CO2 (No. 62) was studied in HSE06+D3, where its CBM effective mass equals 0.73 m_e.
Within rev-vdW-DF2, Bi2Ge3O9 (No. 176) (-3.6% (11-20) biaxial strain) is found to have a CBM effective mass of 0.97 m_e.
SbPTe2S4 (No. 1) (using the AsPTe2S4 cell parameters) was studied in DFT-PBEsol, where its CBM effective mass equals 0.33 m_e.
ordered GeS0.8Se1.2 (No. 12) was studied in r2SCAN+D3(BJ) (remark: doubtful: the gap is so narrow that the bands may be inverted), where its CBM effective mass equals 0.31 m_e.
Within r2SCAN+D3(BJ), C10H24Cu2N4O8 (P-1) (remark: not the ground state; doubtful: two programs disagree under rVV10) is found to have a CBM effective mass of 5.31 m_e.
LiSr2AuO4 (No. 123) ((001) plane strained biaxially by +2%, remaining dimensions unchanged) was studied in WC, where its CBM effective mass equals 0.97 m_e.
Within DFT-HSE06, 36H-SiC (+6.75% shear, axes [0001] and [11-20]) is found to have a CBM effective mass of 0.54 m_e. Measurements on unstrained SiC (phase not stated) find an electron mass of 0.6 m_e.
Within DFT-r2SCAN, Cd2Mg4S5Se (No. 156) (+3% shear, axes [11-20] and [0001]) is found to have a CBM effective mass of 0.27 m_e.
MgHgZnS3 (No. 156) was studied in mBJ, where its CBM effective mass equals 0.28 m_e.
Fe2As2N3Br3 (No. 1) was studied in DFT-r2SCAN (remark: doubtful), where its CBM effective mass equals 0.51 m_e.
Within SCAN+rVV10, AgAlSnSe4 (No. 82) is found to have a CBM effective mass of 0.19 m_e.
C18H8N4O2 (No. 12) (pressurized to 4 GPa) was studied in HSE06+D3(BJ) (remark: doubtful), where its CBM effective mass equals 1.51 m_e.
Within DFT-HSE06, Mg4SSe3 (Pmm2) is found to have a CBM effective mass of 0.22 m_e.
Within rVV10, C8H6N2O2Se4 (No. 2) (+0.8% (100) biaxial strain) (remark: doubtful) is found to have a CBM effective mass of 0.73 m_e.
Sr3SiH2 (No. 63) was studied in DFT-r2SCAN, where its CBM effective mass equals 0.26 m_e.
Within BLYP, RbCdSbCl6 (No. 149) is found to have a CBM effective mass of 1.24 m_e.
Ba4SnH10 (I4/m) was studied in DFT-r2SCAN, where its CBM effective mass equals 0.80 m_e.
spinel CdAl2O4 (No. 227) (pressurized to 4 GPa) was studied in WC+SOC, where its CBM effective mass equals 0.31 m_e.
NaGaO2 (No. 166) (using the AgGaO2 cell parameters) was studied in TASK, where its CBM effective mass equals 0.39 m_e.
Within vdW-DF-cx, 3R-MoSe2 (R3m) (+2% uniaxial strain along [0001], other dimensions held) is found to have a CBM effective mass of 0.63 m_e. In the lab, MoSe2 (P63/mmc) shows an electron mass of 0.8 m_e (monolayer).
SrB2S4 (No. 66) was studied in DFT-HSE06, where its CBM effective mass equals 0.62 m_e.
Within DFT-PBEsol, GeS2 (No. 122) (+2% (100) biaxial strain) is found to have a CBM effective mass of 0.89 m_e.
Within r2SCAN+D3(BJ), Zr3Pt4Sb4 (No. 121) is found to have a CBM effective mass of 0.46 m_e.
Mg5HgS4Se2 (No. 156) was studied in MGGAC, where its CBM effective mass equals 0.33 m_e.
Ge2H12B2N2 (No. 14) was studied in DFT (LDA), where its CBM effective mass equals 0.74 m_e.
Within r2SCAN+D4, C4H4GaI3N2 (No. 2) (-1.2% (010) biaxial strain) (remark: doubtful) is found to have a CBM effective mass of 4.95 m_e.
β-V2O5 (No. 11) ((001) plane strained biaxially by +2%, remaining dimensions unchanged) was studied in r2SCAN+D3(BJ) (remark: doubtful), where its CBM effective mass equals 1.20 m_e.
Within r2SCAN-L, SrIn2O4 (No. 40) (-0.75% (001) biaxial strain) is found to have a CBM effective mass of 0.32 m_e.
MgGa2SSe3 (No. 1) was studied in TASK, where its CBM effective mass equals 0.35 m_e.
Within DFT-PBEsol, ordered In0.6Ga0.4P0.8As0.2 (No. 119) (pressurized to 3 GPa) is found to have a CBM effective mass of 0.07 m_e.
La4SeS3O4 (Cm) (at 4 GPa) was studied in LAK, where its CBM effective mass equals 0.60 m_e.
Within r2SCAN+rVV10, Ag2Mo2O7 (P-1) (remark: doubtful) is found to have a CBM effective mass of 2.38 m_e.